According to BEEF-vdW + harmonic transition-state theory on rescaled rev-vdW-DF2 geometries and vibrations, near-surface diffusion of atomic N into the Mo(100) slab (N overlayer of areal density 5.0 nm⁻² (4 atoms per cell), most weakly held atom penetrating from its optimal site no more than 2.15 Å beneath the surface to its optimal site 2.15 to 4.3 Å beneath it, remainder left adsorbed) (remark: not checked against measurements) has a decimal logarithm of the rate constant k in reciprocal seconds at 200 °C of -4.8, a decimal logarithm of the rate constant k in reciprocal seconds at 300 °C of -1.7 and a decimal logarithm of the rate constant k in reciprocal seconds at 400 °C of 0.5.

At the BEEF-vdW + harmonic transition-state theory on rescaled rev-vdW-DF2 geometries and vibrations level, outward diffusion of S at the Si-terminated IrSi(011) surface (axes b < a < c, 1.3 S atoms/nm², from its most stable site up to 2.15 Å deep to that on the surface) (remark: not checked against measurements; metastable, as a structure with a displaced host atom lies over 1 eV lower; a whole plane shifted sideways, so it may depend on the slab's size; a lower route may have been missed; the saddle leads to a state with a displaced host atom) shows a decimal logarithm of the rate constant k in reciprocal seconds at 200 °C of 9.1, a decimal logarithm of the rate constant k in reciprocal seconds at 300 °C of 9.8 and a decimal logarithm of the rate constant k in reciprocal seconds at 400 °C of 10.3.

At the BEEF-vdW + harmonic transition-state theory on rescaled rev-vdW-DF2 geometries and vibrations level, B diffusion into the Al-terminated NiAl(100) surface (1.5 B nm⁻², initial state: lowest-energy site ≤ 2.15 Å deep, final state: lowest-energy site 2.15–4.3 Å deep) (remark: not checked against measurements; a host atom moved far off its site; metastable, as a structure with a displaced host atom lies lower; run without spin, though it may be magnetic; a lower route may have been missed) shows a decimal logarithm of the rate constant k in reciprocal seconds at 200 °C of 3.4, a decimal logarithm of the rate constant k in reciprocal seconds at 300 °C of 5.1 and a decimal logarithm of the rate constant k in reciprocal seconds at 400 °C of 6.2.

At the RPBE + harmonic transition-state theory on rescaled rev-vdW-DF2 geometries and vibrations level, inward diffusion of F at the Si-terminated NiSi2(111) surface (the most weakly bound atom of an adsorbed layer of 5.9 F atoms/nm² (3 per cell), with the others left on the surface, from its most stable site on the surface to that up to 2.58 Å deep) (remark: not checked against measurements; a whole plane shifted sideways, so it may depend on the slab's size; the saddle leads to a state with another adatom moved) shows a decimal logarithm of the rate constant k in reciprocal seconds at 200 °C of -32.9, a decimal logarithm of the rate constant k in reciprocal seconds at 300 °C of -25.1 and a decimal logarithm of the rate constant k in reciprocal seconds at 400 °C of -19.6.

At the r²SCAN+rVV10 + harmonic transition-state theory on rescaled rev-vdW-DF2 geometries and vibrations level, outward diffusion of O at the Ru(10-11) surface (the most weakly bound atom of an adsorbed layer of 4.5 O atoms/nm² (3 per cell), with the others left on the surface, from its most stable site up to 2.15 Å deep to that on the surface) (remark: not checked against measurements) shows a decimal logarithm of the rate constant k in reciprocal seconds at 200 °C of 9.1, a decimal logarithm of the rate constant k in reciprocal seconds at 300 °C of 9.8 and a decimal logarithm of the rate constant k in reciprocal seconds at 400 °C of 10.3.

According to transition-state theory on r²SCAN+rVV10, the reaction Sr-O + H2 → Sr-H + H-O of one molecule with one Sr-O bond in SrTiO3 glass (at one 2.55 Å bond chosen for a low-lying TS, where the attacked Sr has 8 O neighbors and the leaving O has 2 Ti and 2 Sr, at 99°, 118° and 155° to the bond) (remark: not checked against measurements; a learned potential made the glass; other bonds change too; may be several orders of magnitude too high; the search is unsure in glasses with a metal; reducing the cations instead may be far more favourable; the attacked bond doesn't fully break; no tunnelling or back reaction) has a decadic logarithm of the rate coefficient in s⁻¹ for a molecule in the site neighbouring the bond at 25 °C of 11.7 and a log₁₀ of the pseudo-first-order rate constant per bond in s⁻¹, in equilibrium with gas at 1 bar and 25 °C of -1.7.

According to rev-vdW-DF2 + harmonic transition-state theory, upward diffusion of subsurface hydrogen at the Co/Si-terminated (110) facet of CoSi2 (weakest-bound adatom at 9.9 H/nm² coverage (8 per cell), other adatoms staying on the surface, most stable site within 2.15 Å below the surface → most stable surface site, tunneling neglected) (remark: not checked against measurements; rough, as the saddle is mainly a motion of other atoms; the saddle leads to a state with another adatom moved) has a decimal logarithm of the rate constant k in reciprocal seconds at 200 °C of 12.3, a decimal logarithm of the rate constant k in reciprocal seconds at 300 °C of 12.5 and a decimal logarithm of the rate constant k in reciprocal seconds at 400 °C of 12.6.

According to rev-vdW-DF2 + harmonic transition-state theory, outward diffusion of N at the Si-terminated C49-TiSi2(021) surface (axes a < c < b, the most weakly bound atom of an adsorbed layer of 4.9 N atoms/nm² (4 per cell), with the others left on the surface, from its most stable site up to 2.37 Å deep to that on the surface) (remark: not checked against measurements; the real surface would probably be partly covered by its own adatoms) has a decimal logarithm of the rate constant k in reciprocal seconds at 200 °C of 6.4, a decimal logarithm of the rate constant k in reciprocal seconds at 300 °C of 7.5 and a decimal logarithm of the rate constant k in reciprocal seconds at 400 °C of 8.3.

At the transition-state theory on r²SCAN+rVV10 level, the reaction Mg-O + HF → Mg-F + H-O of one molecule with one Mg-O bond in MgAl2O4 glass (for one 1.96 Å bond chosen for a low-energy transition state, attacked Mg bonded to 5 O, leaving O bonded to 2 Al and 1 Mg at 109° and 133° to that bond) (remark: not checked against measurements; a learned potential made the glass; other bonds change too; the search is unsure in glasses with a metal; includes the molecule's move from another atom, where it may react more easily; rough, as the saddle's unstable mode wasn't resolved; the attacked bond doesn't fully break; no tunnelling or back reaction) shows a decadic logarithm of the rate coefficient in s⁻¹ for a molecule in the site neighbouring the bond at 400 °C of 11.1 and a decadic logarithm of the rate coefficient in s⁻¹ for a molecule in the site neighbouring the bond at 900 °C of 11.8.

According to r²SCAN+rVV10 + harmonic transition-state theory on rescaled rev-vdW-DF2 geometries and vibrations, inward diffusion of P on Mo/Si-terminated MoSi2 (110) (tetragonal) (1.9 P/nm², surface → subsurface (2.15–4.3 Å), most stable sites) (remark: not checked against measurements; a lower route may have been missed; the saddle leads to a state with a displaced host atom) has a decimal logarithm of the rate constant k in reciprocal seconds at 200 °C of -68.2, a decimal logarithm of the rate constant k in reciprocal seconds at 300 °C of -54.1 and a decimal logarithm of the rate constant k in reciprocal seconds at 400 °C of -44.3.

At the BEEF-vdW + harmonic transition-state theory on rescaled rev-vdW-DF2 geometries and vibrations level, inward diffusion of B at the Ni/Si-terminated NiSi(010) surface (axes b < a < c, 1.7 B atoms/nm², from its most stable site on the surface to that up to 2.15 Å deep) (remark: not checked against measurements) shows a decimal logarithm of the rate constant k in reciprocal seconds at 200 °C of 0.6, a decimal logarithm of the rate constant k in reciprocal seconds at 300 °C of 2.8 and a decimal logarithm of the rate constant k in reciprocal seconds at 400 °C of 4.3.

According to r²SCAN+rVV10 + harmonic transition-state theory on rescaled rev-vdW-DF2 geometries and vibrations, upward diffusion of subsurface oxygen at the Al/Ir-terminated (110) facet of IrAl (5.9 O/nm² adlayer (3 per cell), initial state: weakest-bound atom at its most stable site up to 2.15 Å deep, final state: at its most stable surface site, others adsorbed throughout) (remark: not checked against measurements; metastable, as a structure with another adatom moved lies lower; rough, as the saddle is mainly a motion of other atoms; the saddle leads to a state with another adatom moved) has a decimal logarithm of the rate constant k in reciprocal seconds at 200 °C of 11.9, a decimal logarithm of the rate constant k in reciprocal seconds at 300 °C of 12.1 and a decimal logarithm of the rate constant k in reciprocal seconds at 400 °C of 12.2.